Calculations on Bi substituting for Sn (site 1 of 3) in Ba2CuZn3Sn4 (C222) (1 in 12) with GGA-PBEsol yield a density of states within about 0.4 eV of the Fermi level of 0.328 states/eV per atom.

With r2SCAN+SOC, we obtain for the (101) surface of MgTi2Ir2 (P4/mbm) (10.9 Å film) a density of states within about 0.2 eV of the Fermi level of 0.663 states/eV per atom.

With r²SCAN, we obtain for the (100) surface of La4Sn2O (I4/mmm) (4.8 Å film) a work function of 2.83 eV.

With BLYP, we obtain for Ni3Ru7 (P-6m2) an energy of formation of 0.05 eV per atom.

Calculations on a neutral Ta vacancy (next to 8 Ta) in Ta7Mo (Im-3m) (32-atom cell) with r²SCAN yield a density of states within about 0.4 eV of the Fermi level of 1.089 states/eV per atom.

With PBEsol+D3, we obtain for the neutral Sr vacancy (site 2 of 3) in Sn2Sr6O (P21/c) (36-atom host supercell) (remark: doubtful: the run may have ended in a false, metastable or unconverged electronic or spin state) a net spin moment of the cell of 0.001 μB and a largest spin moment on one atom of 0.000 μB.

Calculations on AgCsCl3 (I4/mmm) with HSE yield a density of states within about 0.4 eV of the Fermi level of 0.056 states/eV per atom.

Calculations on AuRbS2 (P4/mbm) with rev-vdW-DF2 yield a mean electron mass of 0.66 electron masses.